Relaxed structures from a DFT study of N on S's site in ZnS (F-43m)

They can include metastable forms and reference structures, such as a clean host or a free molecule. Learned potentials proposed many of the starting structures, and made any amorphous part.

A periodic cell (NS107Zn108, charge +1), relaxed in HSE06:
216
Lattice="0 16.1704 0 -16.1704 0 0 0 0 16.1704" pbc="T T T"
Zn -13.483 2.71 0.002
Zn -8.088 2.677 0.008
Zn -2.646 2.692 0.023
Zn -10.753 5.365 0.002
Zn -5.432 5.424 0.018
Zn -8.118 8.089 0.004
Zn -10.761 10.797 0.002
Zn -13.543 13.393 0.013
Zn -8.105 13.504 0.001
Zn -16.159 16.162 0.002
Zn -10.822 16.156 0.006
Zn -5.36 16.166 0
Zn -16.028 5.45 0.13
Zn -2.916 8.35 0.264
N -0.978 8.688 0.602
S -9.438 1.322 1.343
S -14.827 1.353 1.344
S -4.025 1.358 1.347
S -12.088 4.008 1.347
S -1.325 4.088 1.339
S -14.938 11.984 1.292
S -4.074 12.146 1.318
S -12.177 14.785 1.336
S -6.737 14.842 1.341
S -1.348 14.818 1.344
S -6.74 4.038 1.353
S -14.591 6.705 1.404
S -9.429 6.728 1.357
S -4.094 6.759 1.397
S -6.775 9.444 1.359
S -12.078 9.451 1.365
S -9.427 12.15 1.356
Zn -0.07 8.067 2.321
Zn -16.151 13.445 2.633
Zn -8.093 -0.001 2.705
Zn -2.686 0.004 2.696
Zn -16.164 2.708 2.69
Zn -10.765 2.662 2.706
Zn -5.387 2.692 2.698
Zn -8.098 5.373 2.709
Zn -2.692 5.4 2.708
Zn -10.761 8.088 2.711
Zn -5.483 8.079 2.719
Zn -13.51 10.761 2.675
Zn -8.109 10.803 2.717
Zn -10.808 13.475 2.695
Zn -5.423 13.519 2.703
Zn -13.484 16.16 2.69
Zn -13.359 5.332 2.772
Zn -3.028 11.095 3.01
S -1.316 6.805 3.933
S -14.938 9.378 3.898
S -12.137 1.332 4.043
S -6.734 1.346 4.044
S -1.342 1.355 4.034
S -14.811 4.037 4.047
S -4.039 4.046 4.038
S -12.158 12.11 4.024
S -14.841 14.796 4.018
S -9.443 14.816 4.041
S -4.036 14.826 4.044
S -9.436 4.027 4.057
S -12.083 6.747 4.084
S -6.768 6.724 4.075
S -9.427 9.442 4.064
S -4.075 9.403 4.061
S -6.73 12.136 4.05
S -1.337 12.14 4.054
Zn -0.003 5.434 5.326
Zn -13.543 8.099 5.307
Zn -5.388 0.007 5.398
Zn -13.475 2.684 5.398
Zn -8.08 2.689 5.401
Zn -2.687 2.7 5.387
Zn -10.762 5.382 5.423
Zn -5.386 5.383 5.396
Zn -8.105 8.087 5.418
Zn -2.643 8.063 5.373
Zn -16.151 10.719 5.359
Zn -10.808 10.781 5.389
Zn -5.423 10.788 5.434
Zn -13.485 13.465 5.379
Zn -8.095 13.482 5.397
Zn -2.69 13.511 5.425
Zn -16.164 16.166 5.37
Zn -10.786 16.164 5.394
S -14.83 1.341 6.734
S -9.435 1.343 6.74
S -4.031 1.354 6.74
S -12.132 4.036 6.745
S -6.73 4.041 6.746
S -1.333 4.069 6.704
S -14.834 6.747 6.711
S -4.022 6.743 6.717
S -12.177 9.422 6.699
S -1.348 9.43 6.732
S -14.841 12.104 6.71
S -9.443 12.126 6.73
S -4.036 12.13 6.74
S -12.143 14.815 6.729
S -6.734 14.825 6.739
S -1.333 14.833 6.747
S -9.435 6.739 6.767
S -6.737 9.426 6.757
Zn -8.083 0.003 8.088
Zn -2.69 0.006 8.091
Zn -10.781 2.691 8.09
Zn -5.381 2.697 8.091
Zn 0.002 2.712 8.066
Zn -13.486 5.397 8.068
Zn -8.082 5.386 8.093
Zn -2.684 5.389 8.068
Zn -16.159 8.088 8.076
Zn -10.822 8.092 8.07
Zn -5.36 8.086 8.081
Zn -13.484 10.776 8.075
Zn -8.093 10.791 8.084
Zn -2.686 10.782 8.088
Zn -16.164 13.456 8.08
Zn -10.786 13.48 8.079
Zn -5.388 13.484 8.092
Zn -13.48 16.167 8.082
S -12.136 1.347 9.431
S -1.328 1.348 9.432
S -6.728 1.351 9.435
S -9.43 4.04 9.436
S -14.831 4.053 9.435
S -4.025 4.053 9.439
S -12.149 6.737 9.435
S -6.726 6.749 9.421
S -1.345 6.743 9.425
S -14.827 9.43 9.437
S -9.438 9.429 9.407
S -4.025 9.433 9.443
S -12.137 12.129 9.417
S -6.734 12.13 9.43
S -1.342 12.12 9.439
S -14.83 14.82 9.425
S -9.435 14.826 9.427
S -4.031 14.826 9.439
Zn -10.765 10.792 10.747
Zn -10.781 0.005 10.775
Zn -5.381 0.006 10.781
Zn -13.482 2.693 10.778
Zn -8.08 2.696 10.781
Zn -2.681 2.675 10.76
Zn -16.154 5.427 10.769
Zn -10.788 5.389 10.77
Zn -5.404 5.401 10.756
Zn -13.483 8.088 10.794
Zn -8.088 8.093 10.762
Zn -2.646 8.109 10.777
Zn -16.164 10.775 10.793
Zn -5.387 10.784 10.777
Zn -13.475 13.483 10.768
Zn -8.08 13.486 10.773
Zn -2.687 13.473 10.785
Zn 0.002 16.151 10.796
S -14.831 1.35 12.137
S -9.43 1.352 12.124
S -4.025 1.354 12.138
S -12.133 4.04 12.124
S -6.714 4.045 12.129
S -1.322 4.05 12.134
S -9.417 6.73 12.105
S -4.054 6.789 12.128
S -12.088 9.432 12.092
S -6.74 9.439 12.123
S -14.811 12.133 12.122
S -9.436 12.143 12.112
S -4.039 12.124 12.131
S -12.132 14.831 12.12
S -6.73 14.832 12.126
S -14.845 6.75 12.171
S -1.325 9.425 12.172
S -1.333 14.79 12.154
Zn -2.989 5.126 13.211
Zn -13.359 10.858 13.416
Zn -8.082 0.008 13.47
Zn -16.154 2.684 13.511
Zn -10.788 2.686 13.474
Zn -5.404 2.671 13.486
Zn -13.459 5.395 13.479
Zn -8.094 5.378 13.462
Zn -10.753 8.088 13.45
Zn -5.432 8.103 13.509
Zn -16.028 8.216 13.535
Zn -8.098 10.794 13.458
Zn -2.693 10.794 13.484
Zn -0.003 13.412 13.519
Zn -10.762 13.509 13.466
Zn -5.386 13.482 13.468
Zn -13.486 16.154 13.482
Zn -2.684 16.154 13.474
S -6.726 1.336 14.834
S -1.345 1.341 14.827
S -12.15 1.35 14.822
S -9.417 4.02 14.815
S -14.846 4.086 14.834
S -12.062 6.71 14.795
S -6.763 6.74 14.825
S -9.429 9.443 14.813
S -14.591 9.49 14.789
S -4.094 9.483 14.844
S -12.083 12.17 14.831
S -6.768 12.161 14.809
S -14.834 14.797 14.831
S -4.022 14.802 14.827
S -9.435 14.853 14.823
S -4.054 4.044 14.873
S -1.316 12.019 14.89
S -0.947 7.411 15.495
Zn -2.643 13.458 16.148
Zn -13.351 8.074 16.159
Zn -0.07 10.407 16.151
Zn -5.483 10.805 16.164

A periodic cell (NS107Zn108, net moment 1 μB), relaxed in HSE06:
216
Lattice="0 16.1704 0 -16.1704 0 0 0 0 16.1704" pbc="T T T"
Zn -13.508 2.657 0.004
Zn -10.788 5.38 0.001
Zn -8.077 8.092 0
Zn -2.689 8.091 0
Zn -5.354 10.812 0.004
Zn -10.788 16.162 0
Zn -2.51 13.618 0.142
Zn -0.143 15.984 0.141
N -1.139 14.614 1.137
S -14.871 1.295 1.327
S -9.435 1.344 1.344
S -4.044 1.347 1.316
S -12.144 4.024 1.338
S -6.74 4.044 1.339
S -1.347 4.047 1.345
S -14.822 6.737 1.345
S -9.435 6.739 1.341
S -4.041 6.739 1.344
S -12.138 9.441 1.348
S -6.72 9.448 1.338
S -1.346 9.439 1.344
S -9.434 12.126 1.345
S -14.848 12.151 1.346
S -3.991 12.175 1.328
S -12.136 14.82 1.344
S -6.744 14.821 1.345
Zn -0.144 13.618 2.509
Zn -16.145 2.699 2.658
Zn -10.788 2.69 2.689
Zn -5.404 2.708 2.688
Zn -13.474 5.386 2.688
Zn -8.09 5.394 2.692
Zn -2.693 5.396 2.691
Zn -10.787 8.09 2.689
Zn -5.387 8.092 2.689
Zn -0.002 8.091 2.687
Zn -13.499 10.803 2.683
Zn -8.083 10.777 2.688
Zn -2.692 10.801 2.69
Zn -5.396 13.448 2.658
Zn -10.788 13.476 2.687
Zn -13.497 16.166 2.69
Zn -8.093 16.167 2.691
Zn -2.894 0.196 2.891
S -12.135 1.339 4.034
S -6.732 1.342 4.036
S -1.318 1.348 4.042
S -14.824 4.036 4.036
S -9.434 4.038 4.036
S -4.038 4.035 4.036
S -12.129 6.736 4.037
S -6.734 6.738 4.036
S -1.346 6.739 4.039
S -14.825 9.437 4.035
S -9.432 9.433 4.037
S -4.036 9.439 4.033
S -12.133 12.129 4.035
S -6.733 12.128 4.037
S -1.329 12.174 3.989
S -14.871 14.804 3.99
S -9.435 14.82 4.039
S -4.044 14.792 4.042
Zn -13.473 2.689 5.384
Zn -8.087 2.692 5.387
Zn -2.69 2.708 5.402
Zn -16.167 5.392 5.382
Zn -10.781 5.388 5.386
Zn -5.389 5.391 5.387
Zn -13.479 8.089 5.382
Zn -8.085 8.085 5.386
Zn -2.691 8.092 5.385
Zn -10.785 10.782 5.382
Zn -5.386 10.776 5.384
Zn -0.006 10.811 5.352
Zn -2.66 13.448 5.394
Zn -13.508 13.48 5.352
Zn -8.089 13.471 5.382
Zn -16.145 16.134 5.394
Zn -10.788 16.165 5.385
Zn -5.405 16.164 5.402
S -14.824 1.342 6.731
S -9.434 1.342 6.732
S -4.038 1.342 6.73
S -12.129 4.039 6.733
S -6.735 4.038 6.733
S -1.341 4.044 6.738
S -14.823 6.737 6.733
S -9.431 6.735 6.733
S -4.038 6.738 6.732
S -12.128 9.432 6.732
S -6.735 9.433 6.733
S -1.34 9.448 6.718
S -14.827 12.13 6.727
S -9.434 12.126 6.733
S -4.039 12.128 6.731
S -12.144 14.814 6.718
S -6.741 14.815 6.739
S -1.347 14.821 6.741
Zn -16.167 2.688 8.087
Zn -10.782 2.691 8.083
Zn -5.389 2.692 8.085
Zn -13.477 5.388 8.082
Zn -8.084 5.388 8.082
Zn -2.694 5.394 8.088
Zn -10.781 8.084 8.081
Zn -5.388 8.085 8.083
Zn -0.002 8.092 8.075
Zn -13.479 10.782 8.076
Zn -8.084 10.781 8.083
Zn -2.69 10.777 8.081
Zn -16.166 13.469 8.088
Zn -10.788 13.476 8.075
Zn -5.384 13.47 8.087
Zn -13.474 16.164 8.081
Zn -8.09 16.168 8.088
Zn -2.693 16.167 8.09
S -12.129 1.343 9.43
S -6.734 1.342 9.432
S -1.346 1.344 9.433
S -14.823 4.038 9.432
S -9.431 4.039 9.429
S -4.038 4.038 9.432
S -12.127 6.734 9.429
S -6.735 6.735 9.429
S -1.343 6.739 9.434
S -14.823 9.432 9.428
S -9.431 9.431 9.429
S -4.039 9.433 9.43
S -12.128 12.127 9.428
S -6.734 12.126 9.432
S -1.348 12.126 9.432
S -14.822 14.821 9.432
S -9.436 14.817 9.434
S -4.041 14.82 9.433
Zn -13.479 2.688 10.783
Zn -8.085 2.691 10.779
Zn -2.691 2.69 10.786
Zn -10.781 5.386 10.779
Zn -5.388 5.388 10.779
Zn -0.002 5.38 10.786
Zn -13.477 8.082 10.777
Zn -8.083 8.084 10.779
Zn -2.69 8.09 10.785
Zn -10.779 10.78 10.777
Zn -5.384 10.782 10.784
Zn 0 10.778 10.78
Zn -13.474 13.473 10.781
Zn -8.077 13.476 10.786
Zn -2.689 13.476 10.786
Zn -10.787 16.164 10.784
Zn -5.387 16.165 10.786
Zn -0.002 16.162 10.786
S -14.826 1.341 12.131
S -9.432 1.343 12.127
S -4.036 1.339 12.133
S -12.128 4.038 12.126
S -6.735 4.039 12.127
S -1.34 4.024 12.142
S -14.823 6.733 12.126
S -9.431 6.734 12.125
S -4.039 6.736 12.127
S -12.125 9.428 12.123
S -6.734 9.432 12.126
S -1.35 9.442 12.136
S -14.821 12.124 12.124
S -9.43 12.127 12.126
S -4.037 12.129 12.131
S -12.138 14.824 12.135
S -6.721 14.814 12.142
S -1.346 14.82 12.134
Zn -10.785 2.688 13.477
Zn -5.386 2.689 13.471
Zn -0.006 2.657 13.506
Zn -13.479 5.382 13.477
Zn -8.084 5.388 13.475
Zn -2.69 5.386 13.472
Zn -10.779 8.082 13.475
Zn -5.384 8.089 13.477
Zn 0 8.086 13.472
Zn -13.473 10.777 13.471
Zn -8.079 10.782 13.477
Zn -2.685 10.803 13.498
Zn -16.162 13.466 13.484
Zn -10.783 13.473 13.472
Zn -5.354 13.48 13.506
Zn -13.499 16.159 13.497
Zn -8.083 16.164 13.472
Zn -2.692 16.166 13.495
S -12.133 1.341 14.824
S -6.733 1.342 14.822
S -14.827 4.033 14.825
S -9.434 4.038 14.821
S -4.039 4.036 14.822
S -12.128 6.733 14.821
S -6.734 6.737 14.821
S -1.348 6.737 14.82
S -14.821 9.43 14.819
S -9.43 9.432 14.821
S -4.037 9.437 14.824
S -12.126 12.124 14.818
S -6.729 12.131 14.825
S -1.348 12.152 14.846
S -14.847 14.822 14.845
S -9.434 14.821 14.82
S -1.329 1.295 14.869
S -3.992 14.804 14.869
Zn -2.66 2.699 16.143
Zn -5.397 16.134 16.143
Zn -8.089 2.688 16.165
Zn -16.166 5.394 16.164
Zn -5.384 5.392 16.165
Zn -13.474 8.086 16.168
Zn -16.163 10.79 16.161
Zn -10.783 10.777 16.168
Zn -13.486 13.466 16.16
Zn -8.09 13.469 16.164

A periodic cell (NS107Zn108, net moment 1 μB), relaxed in HSE06:
216
Lattice="0 16.1704 0 -16.1704 0 0 0 0 16.1704" pbc="T T T"
Zn -5.397 0.025 0.034
Zn -13.499 2.671 0.009
Zn -8.083 2.696 0.004
Zn -2.692 2.673 0.003
Zn -10.787 5.384 0.004
Zn -5.387 5.382 0.004
Zn -0.002 5.382 0.006
Zn -13.474 8.087 0.004
Zn -8.091 8.08 0.001
Zn -2.694 8.077 0.001
Zn -16.145 10.774 0.034
Zn -10.789 10.783 0.004
Zn -5.405 10.766 0.005
Zn -13.497 13.478 0.003
Zn -8.093 13.477 0.001
Zn -10.788 16.168 0.006
Zn -0.143 16.027 0.185
S -14.847 1.323 1.347
S -9.434 1.348 1.347
S -12.138 4.033 1.345
S -1.346 4.034 1.349
S -14.822 6.736 1.347
S -4.041 6.735 1.348
S -1.347 9.427 1.348
S -9.435 12.129 1.348
S -12.136 14.824 1.349
S -6.744 14.823 1.347
S -3.992 1.299 1.365
S -6.721 4.026 1.354
S -9.436 6.735 1.351
S -12.145 9.45 1.354
S -6.741 9.43 1.354
S -4.044 12.126 1.377
S -14.871 12.178 1.365
N -1.139 15.031 1.555
Zn -0.144 13.66 2.551
Zn -2.511 16.027 2.551
Zn -13.487 0.007 2.702
Zn -8.091 0.004 2.699
Zn -16.163 2.683 2.702
Zn -10.783 2.696 2.695
Zn -5.354 2.662 2.689
Zn -13.474 5.387 2.695
Zn -8.077 5.382 2.692
Zn -2.689 5.382 2.693
Zn -16.166 8.08 2.699
Zn -10.788 8.093 2.692
Zn -5.384 8.081 2.698
Zn -13.508 10.816 2.689
Zn -8.089 10.786 2.698
Zn -2.661 10.774 2.72
Zn -10.788 13.482 2.693
Zn -5.397 13.51 2.72
S -12.127 1.349 4.044
S -6.73 1.343 4.038
S -1.348 1.322 4.017
S -14.821 4.044 4.044
S -9.43 4.042 4.042
S -4.037 4.037 4.039
S -12.129 6.74 4.042
S -6.735 6.736 4.042
S -1.348 6.736 4.043
S -14.827 9.441 4.038
S -9.434 9.435 4.042
S -4.039 9.437 4.041
S -12.133 12.133 4.039
S -6.733 12.131 4.041
S -1.33 12.179 3.994
S -14.848 14.822 4.017
S -9.434 14.823 4.043
S -3.992 14.841 3.994
Zn -16.163 0.007 5.378
Zn -10.783 0 5.391
Zn -13.474 2.697 5.392
Zn -8.079 2.691 5.386
Zn -2.686 2.671 5.366
Zn -10.779 5.391 5.388
Zn -5.384 5.385 5.386
Zn 0 5.387 5.391
Zn -13.479 8.091 5.386
Zn -8.085 8.086 5.388
Zn -2.691 8.087 5.391
Zn -10.786 10.786 5.386
Zn -5.386 10.784 5.392
Zn -0.006 10.816 5.357
Zn -13.499 13.485 5.366
Zn -8.083 13.48 5.391
Zn -2.692 13.478 5.368
Zn -5.354 16.164 5.357
S -14.821 1.349 6.738
S -9.43 1.347 6.736
S -4.037 1.345 6.732
S -12.125 4.045 6.74
S -6.735 4.042 6.737
S -1.35 4.032 6.727
S -14.823 6.74 6.736
S -9.431 6.739 6.738
S -4.04 6.738 6.736
S -12.128 9.436 6.737
S -6.736 9.435 6.736
S -1.341 9.45 6.72
S -14.826 12.133 6.732
S -9.432 12.131 6.736
S -4.036 12.135 6.73
S -12.138 14.82 6.727
S -6.721 14.83 6.72
S -1.346 14.825 6.729
Zn -13.475 0 8.082
Zn -10.779 2.693 8.086
Zn -5.384 2.691 8.08
Zn 0 2.696 8.082
Zn -13.477 5.391 8.086
Zn -8.083 5.389 8.084
Zn -2.691 5.384 8.079
Zn -10.781 8.087 8.084
Zn -5.388 8.085 8.084
Zn -0.003 8.093 8.077
Zn -13.479 10.786 8.08
Zn -8.085 10.783 8.084
Zn -2.691 10.783 8.077
Zn -10.787 13.48 8.079
Zn -5.387 13.479 8.077
Zn -0.002 13.482 8.077
Zn -8.077 16.168 8.077
Zn -2.689 16.168 8.077
S -12.129 1.347 9.435
S -6.735 1.347 9.431
S -1.348 1.348 9.431
S -14.823 4.042 9.435
S -9.431 4.043 9.434
S -4.039 4.041 9.433
S -12.127 6.739 9.434
S -6.735 6.739 9.434
S -1.344 6.735 9.429
S -14.823 9.436 9.431
S -9.431 9.435 9.434
S -4.038 9.436 9.431
S -12.129 12.131 9.433
S -6.734 12.132 9.431
S -1.346 12.129 9.43
S -14.822 14.823 9.431
S -9.436 14.827 9.429
S -4.041 14.824 9.43
Zn -16.166 0.004 10.775
Zn -5.384 0.003 10.776
Zn -13.479 2.691 10.786
Zn -8.085 2.693 10.781
Zn -2.691 2.696 10.782
Zn -10.781 5.389 10.782
Zn -5.388 5.389 10.78
Zn -0.003 5.382 10.788
Zn -13.477 8.086 10.781
Zn -8.085 8.086 10.781
Zn -2.694 8.08 10.775
Zn -16.167 10.786 10.776
Zn -10.782 10.783 10.78
Zn -5.389 10.782 10.778
Zn -13.474 13.48 10.782
Zn -8.09 13.476 10.775
Zn -2.694 13.477 10.772
Zn -10.789 16.168 10.788
S -14.827 1.343 12.135
S -9.434 1.347 12.13
S -4.039 1.346 12.132
S -12.128 4.042 12.13
S -6.736 4.041 12.13
S -1.341 4.026 12.144
S -14.823 6.736 12.13
S -9.432 6.739 12.13
S -4.038 6.736 12.131
S -12.129 9.435 12.13
S -6.735 9.436 12.13
S -1.341 9.43 12.125
S -14.824 12.131 12.132
S -9.434 12.132 12.131
S -4.038 12.132 12.133
S -12.145 14.83 12.144
S -6.741 14.829 12.125
S -1.347 14.823 12.122
Zn -8.089 0.003 13.481
Zn -2.66 0.025 13.469
Zn -10.786 2.691 13.481
Zn -5.386 2.697 13.479
Zn -0.006 2.662 13.511
Zn -13.479 5.385 13.481
Zn -8.085 5.389 13.478
Zn -2.691 5.382 13.478
Zn -16.167 8.081 13.481
Zn -10.782 8.085 13.478
Zn -5.389 8.083 13.476
Zn -13.473 10.784 13.479
Zn -8.087 10.781 13.476
Zn -2.69 10.766 13.461
Zn -16.145 13.51 13.469
Zn -10.789 13.479 13.478
Zn -5.405 13.48 13.461
Zn -13.508 16.164 13.511
S -12.133 1.345 14.828
S -6.733 1.346 14.826
S -14.826 4.037 14.828
S -9.432 4.041 14.826
S -4.036 4.035 14.829
S -12.129 6.738 14.826
S -6.734 6.736 14.827
S -1.346 6.735 14.824
S -14.824 9.437 14.826
S -9.434 9.436 14.827
S -4.038 9.439 14.827
S -12.135 12.135 14.829
S -6.732 12.132 14.827
S -1.318 12.126 14.821
S -9.435 14.824 14.824
S -4.044 14.852 14.821
S -1.33 1.299 14.873
S -14.871 14.841 14.873
Zn -2.894 13.277 15.972
